Calculated properties

r²SCAN + SOC run on ZrLi4S4 (space group No. 12) finished: valence-band spin-splitting energy = 0.00 meV, valence-band spin-splitting constant = 0.00 eV Å, conduction-band spin splitting Δ_c = 0.00 meV, spin-splitting parameter α of the conduction band = 0.00 eV Å
r²SCAN + SOC run on PaFrF6 (space group No. 148) finished: valence-band spin-splitting energy = 0.00 meV, valence-band spin-splitting constant = 0.00 eV Å, conduction-band spin splitting Δ_c = 0.00 meV, spin-splitting parameter α of the conduction band = 0.00 eV Å
r²SCAN + SOC run on MgCs2GeBr6 (space group No. 225) finished: valence-band spin-splitting energy = 0.00 meV, valence-band spin-splitting constant = 0.00 eV Å, conduction-band spin splitting Δ_c = 0.00 meV, spin-splitting parameter α of the conduction band = 0.00 eV Å
r²SCAN + SOC run on SeS2 (space group C2) finished: valence-band spin-splitting energy = 120 meV, conduction-band spin splitting Δ_c = 35 meV
r²SCAN + SOC run on Rb4GeSe4 (space group No. 137) finished: valence-band spin-splitting energy = 0.00 meV, valence-band spin-splitting constant = 0.00 eV Å, conduction-band spin splitting Δ_c = 0.00 meV, spin-splitting parameter α of the conduction band = 0.00 eV Å
r²SCAN + SOC run on Ruddlesden-Popper strontium orthostannate (space group No. 139) finished: valence-band spin-splitting energy = 0.00 meV, valence-band spin-splitting constant = 0.00 eV Å, conduction-band spin splitting Δ_c = 0.00 meV, spin-splitting parameter α of the conduction band = 0.00 eV Å
r²SCAN + SOC run on Rb3Cs2AtO6 (space group No. 12) finished: valence-band spin-splitting energy = 0.00 meV, valence-band spin-splitting constant = 0.00 eV Å, conduction-band spin splitting Δ_c = 0.00 meV, spin-splitting parameter α of the conduction band = 0.00 eV Å
r²SCAN + SOC run on Bi2YTlO6 (space group No. 146) finished: valence-band spin-splitting energy = 0.00 meV, conduction-band spin splitting Δ_c = 130 meV, spin-splitting parameter α of the conduction band = 0.56 eV Å
r²SCAN + SOC run on C20H17F5N2O2 (space group P1) finished: valence-band spin-splitting energy = 0.00 meV, conduction-band spin splitting Δ_c = 0.00 meV
r²SCAN + SOC run on HgAg2GeS4 (space group No. 7) finished: valence-band spin-splitting energy = 0.00 meV, valence-band spin-splitting constant = 0.07 eV Å, conduction-band spin splitting Δ_c = 0.00 meV, spin-splitting parameter α of the conduction band = 0.05 eV Å
r²SCAN + SOC run on TlH3Cl6 (space group No. 160) finished: valence-band spin-splitting energy = 2 meV, conduction-band spin splitting Δ_c = 0.00 meV
r²SCAN + SOC run on MoNb2O8 (space group No. 1) finished: valence-band spin-splitting energy = 0.00 meV, conduction-band spin splitting Δ_c = 1 meV, spin-splitting parameter α of the conduction band = 0.06 eV Å
r²SCAN + SOC run on Al2KRbCl8 (space group No. 148) finished: valence-band spin-splitting energy = 0.00 meV, valence-band spin-splitting constant = 0.00 eV Å, conduction-band spin splitting Δ_c = 0.00 meV, spin-splitting parameter α of the conduction band = 0.00 eV Å
r²SCAN + SOC run on C8H10F2N6O3 (space group No. 2) finished: valence-band spin-splitting energy = 0.00 meV, valence-band spin-splitting constant = 0.00 eV Å, conduction-band spin splitting Δ_c = 0.00 meV, spin-splitting parameter α of the conduction band = 0.00 eV Å
r²SCAN + SOC run on Ga4La2O9 (space group No. 55) finished: valence-band spin-splitting energy = 0.00 meV, valence-band spin-splitting constant = 0.00 eV Å, conduction-band spin splitting Δ_c = 0.00 meV, spin-splitting parameter α of the conduction band = 0.00 eV Å
r²SCAN + SOC run on scandium carbodiimide (space group No. 167) finished: valence-band spin-splitting energy = 0.00 meV, valence-band spin-splitting constant = 0.00 eV Å, conduction-band spin splitting Δ_c = 0.00 meV, spin-splitting parameter α of the conduction band = 0.00 eV Å